crystal & case & method & remark & result \\
\hline
a-In–Ga–Zn–O with cation ratio In:Ga:Zn = 3:1:1 & O atom (bonded to 4 In; 3.71 Å from the defect) at an O vacancy (charge +2; the missing O was bonded to 2 In and 1 Ga; nearest metals Ga at 2.1 Å, In at 2.2 Å, In at 2.3 Å, In at 3.2 Å and Zn at 3.3 Å) & DFT (r2SCAN) & such values missed their lab check; a learned potential made the glass; includes a lasting rearrangement of the glass & C_Q(¹⁷O) 3.03 MHz; EFG tensor asymmetry 0.58 \\
amorphous oxide of In and Zn in the atomic ratio 1:5 & O atom (neighbours Zn at 2.00 Å (which has 4 O), Zn at 2.00 Å (3 O), Zn at 2.14 Å (4 O), In at 2.22 Å (6 O); 3.25 Å from the defect) at an O vacancy (charge 0; the missing O was bonded to 4 Zn; nearest metals Zn at 1.6 Å, Zn at 1.8 Å, Zn at 1.8 Å, Zn at 2.2 Å and Zn at 2.7 Å) & DFT (r2SCAN) & such values missed their lab check; a learned potential made the glass; it may ionize in a larger cell & C_Q(¹⁷O) 0.81 MHz; EFG tensor asymmetry 0.49 \\
amorphous In-Ga-Zn oxide (In:Ga:Zn = 1:3:6) & O atom (neighbours Ga at 1.93 Å (which has 4 O), Zn at 1.97 Å (4 O), Zn at 1.99 Å (3 O), In at 2.16 Å (5 O); 2.54 Å from the defect) at an O vacancy (charge +2; the missing O was bonded to 1 Ga and 3 Zn; nearest metals Zn at 2.0 Å, Zn at 2.5 Å, Zn at 2.8 Å, Zn at 2.8 Å and Ga at 3.0 Å) & HSE06 on r²SCAN geometries & such values missed their lab check; a learned potential made the glass; includes a lasting rearrangement of the glass & C_Q(¹⁷O) 1.81 MHz; EFG tensor asymmetry 0.74 \\
amorphous In-Ga oxide (In:Ga = 1:2) & O atom (bonded to 1 In and 3 Ga; 3.43 Å from the defect) at an O vacancy (charge +2; the missing O was bonded to 2 In and 1 Ga; nearest metals Ga at 2.1 Å, In at 2.2 Å, In at 2.4 Å, Ga at 2.9 Å and Ga at 3.4 Å) & LAK on r²SCAN geometries & such values missed their lab check; a learned potential made the glass; the sign means little, as η is near 1 & C_Q(¹⁷O) 2.19 MHz \\
amorphous Ga-Zn oxide (Ga:Zn = 1:5) & O atom (bonded to 1 Ga and 3 Zn; 3.77 Å from the defect) at an O vacancy (charge 0; the missing O was bonded to 4 Zn; nearest metals Zn at 1.6 Å, Zn at 1.7 Å, Zn at 1.9 Å, Zn at 2.4 Å and Zn at 3.1 Å) & DFT (r2SCAN) & such values missed their lab check; a learned potential made the glass & C_Q(¹⁷O) -2.82 MHz; EFG tensor asymmetry 0.46 \\
amorphous In-Ga oxide (In:Ga = 3:1) & O atom (bonded to 4 In at 2.12 to 2.26 Å), defect-free, quenched sample 8 & r²SCAN with semicore states & such values missed their lab check; a learned potential made the glass & C_Q(¹⁷O) 2.25 MHz \\
amorphous oxide of In and Zn in the atomic ratio 1:2 & O atom (bonded to 2 In and 2 Zn; 3.35 Å from the defect) at an O vacancy (charge 0; the missing O was bonded to 2 In and 2 Zn; nearest metals Zn at 2.1 Å, Zn at 2.2 Å, In at 2.3 Å, In at 2.6 Å and Zn at 3.3 Å) & LAK on r²SCAN geometries & such values missed their lab check; a learned potential made the glass & C_Q(¹⁷O) 2.64 MHz \\
a-In–Ga–Zn–O with cation ratio In:Ga:Zn = 1:2:1 & O atom (bonded to 2 Ga and 1 Zn at 1.81 to 1.90 Å), defect-free quenched configuration #8 & LAK on r²SCAN geometries & such values missed their lab check; a learned potential made the glass & C_Q(¹⁷O) 5.27 MHz \\
amorphous oxide of In and Ga in the atomic ratio 1:1 & O atom (bonded to 2 In and 1 Ga; to 2 In and 2 Ga without the defect; 2.78 Å from the defect) at an O vacancy holding two H (charge 0; as two H on metals; the missing O was bonded to 3 In and 1 Ga; nearest metals In at 1.9 Å, In at 2.1 Å, Ga at 2.4 Å, In at 2.5 Å and In at 3.9 Å) & LAK on r²SCAN geometries & such values missed their lab check; a learned potential made the glass & C_Q(¹⁷O) 4.14 MHz \\
a-In–Ga–Zn–O with cation ratio In:Ga:Zn = 3:2:1 & O atom (bonded to 2 In, 1 Ga and 1 Zn; 3.10 Å from the defect) at interstitial H (charge +1; as a hydroxyl; nearest metals Ga at 2.5 Å, In at 2.6 Å, In at 2.7 Å, In at 2.8 Å and In at 2.8 Å) & HSE06 on r²SCAN geometries & such values missed their lab check; a learned potential made the glass & C_Q(¹⁷O) 2.54 MHz \\
amorphous InGaZnO4 of low density (4.75 g/cm³) & O atom (bonded to 2 Ga and 1 Zn; 3.58 Å from the defect) at interstitial H (charge +1; as a hydroxyl; nearest metals Ga at 2.4 Å, Zn at 2.6 Å, In at 2.7 Å, Ga at 3.2 Å and Zn at 3.3 Å) & HSE06 on r²SCAN geometries & such values missed their lab check; a learned potential made the glass; includes a lasting rearrangement of the glass; the sign means little, as η is near 1 & C_Q(¹⁷O) 4.66 MHz \\
amorphous oxide of In and Zn in the atomic ratio 2:1 & O atom (bonded to 2 In and 1 Zn; 3.35 Å from the defect) at interstitial H (charge +1; as a hydroxyl; nearest metals Zn at 2.4 Å, Zn at 2.5 Å, In at 2.6 Å, Zn at 2.6 Å and Zn at 3.0 Å) & LAK on r²SCAN geometries & such values missed their lab check; a learned potential made the glass & C_Q(¹⁷O) 4.29 MHz \\
a-In–Ga–Zn–O with cation ratio In:Ga:Zn = 1:1:2 & O atom (neighbours Ga at 1.83 Å (which has 4 O), Zn at 1.91 Å (4 O), In at 2.31 Å (6 O); 2.6 Å from the defect) at interstitial H (charge -1; as H on metal; nearest metals Zn at 1.6 Å, Zn at 1.9 Å, Ga at 2.5 Å, Zn at 2.6 Å and Ga at 3.0 Å) & DFT (r2SCAN) & such values missed their lab check; a learned potential made the glass; usually not the lowest form at this charge & C_Q(¹⁷O) -5.23 MHz; EFG tensor asymmetry 0.82 \\
a-In–Ga–Zn–O with cation ratio In:Ga:Zn = 4:2:3 & O atom (bonded to 1 In and 3 Zn; 3.74 Å from the defect) at an O vacancy (charge 0; the missing O was bonded to 1 In, 1 Ga and 1 Zn; nearest metals Ga at 1.7 Å, Zn at 1.9 Å, In at 2.4 Å, Zn at 3.0 Å and Zn at 3.5 Å) & LAK on r²SCAN geometries & such values missed their lab check; a learned potential made the glass; the sign means little, as η is near 1 & C_Q(¹⁷O) -2.05 MHz \\
a-In–Ga–Zn–O with cation ratio In:Ga:Zn = 1:4:1 & O atom (bonded to 1 In and 2 Ga; 3.09 Å from the defect) at an O vacancy (charge +2; the missing O was bonded to 3 Ga; nearest metals Ga at 1.7 Å, Ga at 2.3 Å, Ga at 2.3 Å, Ga at 3.4 Å and Ga at 3.6 Å) & HSE06 on r²SCAN geometries & such values missed their lab check; a learned potential made the glass & C_Q(¹⁷O) 6.06 MHz \\
amorphous oxide of Ga and Zn in the atomic ratio 2:1 & O atom (bonded to 2 Ga and 1 Zn; 2.75 Å from the defect) at an O vacancy holding two H (charge 0; as two H on metals; the missing O was bonded to 2 Ga and 1 Zn; nearest metals Ga at 1.7 Å, Ga at 1.9 Å, Zn at 2.0 Å, Zn at 3.0 Å and Ga at 3.1 Å) & DFT (r2SCAN) & such values missed their lab check; a learned potential made the glass & C_Q(¹⁷O) 5.28 MHz; EFG tensor asymmetry 0.46 \\
a-In–Ga–Zn–O with cation ratio In:Ga:Zn = 2:3:1 & O atom (bonded to 1 In and 2 Ga at 1.80 to 2.10 Å), defect-free quenched configuration #6 & r²SCAN with semicore states & such values missed their lab check; a learned potential made the glass & C_Q(¹⁷O) 4.70 MHz \\
In$_2$O$_3$ with an amorphous structure & O atom (bonded to 3 In at 2.05 to 2.15 Å) (the lower in coupling of 2 such), defect-free quenched configuration #7 & r²SCAN with semicore states & such values missed their lab check; a learned potential made the glass & C_Q(¹⁷O) 4.95 MHz \\
amorphous oxide of In and Ga in the atomic ratio 1:5 & O atom (bonded to 3 Ga; 3.68 Å from the defect) at an O vacancy with one H 2.9 Å away (charge -1; as H on metal; the missing O was bonded to 4 Ga; the metals nearest to the vacant site are Ga at 1.4 Å, Ga at 1.5 Å, Ga at 2.4 Å, Ga at 3.5 Å and Ga at 3.8 Å) & HSE06 on r²SCAN geometries & such values missed their lab check; a learned potential made the glass; metals trap two of the electrons, and in HSE06 such forms are almost never as stable as charge +1 & C_Q(¹⁷O) 6.82 MHz \\
a-In–Ga–Zn–O with cation ratio In:Ga:Zn = 2:1:1 & O atom (neighbours Ga at 1.84 Å (which has 4 O), Ga at 1.90 Å (4 O), In at 2.14 Å (5 O); 2.1 Å from the defect) at an O vacancy (charge +2; the missing O was bonded to 1 In, 2 Ga and 1 Zn; nearest metals In at 1.9 Å, Ga at 2.2 Å, Zn at 2.2 Å, Ga at 2.3 Å and Zn at 2.9 Å) & HSE06 on r²SCAN geometries & such values missed their lab check; a learned potential made the glass & C_Q(¹⁷O) 3.99 MHz; EFG tensor asymmetry 0.45 \\
amorphous In-Ga-Zn oxide (In:Ga:Zn = 2:1:3) & O atom (bonded to 1 In, 1 Ga and 2 Zn at 1.89 to 2.28 Å), defect-free, quenched sample 4 & LAK on r²SCAN geometries & such values missed their lab check; a learned potential made the glass; the sign means little, as η is near 1 & C_Q(¹⁷O) -2.17 MHz \\
amorphous In-Ga oxide (In:Ga = 2:1) & O atom (bonded to 1 In and 2 Ga; to 2 In and 2 Ga without the defect; 2.75 Å from the defect) at interstitial H (charge +1; as a hydroxyl; nearest metals In at 2.4 Å, In at 2.4 Å, In at 3.0 Å, Ga at 3.1 Å and Ga at 3.1 Å) & LAK on r²SCAN geometries & such values missed their lab check; a learned potential made the glass & C_Q(¹⁷O) 4.41 MHz \\
amorphous oxide of Ga and Zn in the atomic ratio 5:1 & O atom (bonded to 3 Ga; 3.04 Å from the defect) at interstitial H (charge +1; as a hydroxyl; nearest metals Ga at 2.3 Å, Zn at 2.3 Å, Ga at 2.7 Å, Ga at 3.0 Å and Ga at 3.6 Å) & LAK on r²SCAN geometries & such values missed their lab check; a learned potential made the glass & C_Q(¹⁷O) 5.28 MHz \\
amorphous oxide of In and Zn in the atomic ratio 1:3 & O atom (bonded to 3 In and 1 Zn; to 2 In and 2 Zn without the defect; 3.13 Å from the defect) at an O vacancy holding one H (charge +1; as H on metal; the missing O was bonded to 3 In and 1 Zn; nearest metals In at 2.0 Å, In at 2.3 Å, Zn at 2.6 Å, In at 2.7 Å and In at 3.6 Å) & DFT (r2SCAN) & such values missed their lab check; a learned potential made the glass; the sign means little, as η is near 1 & C_Q(¹⁷O) -2.95 MHz; EFG tensor asymmetry 0.95 \\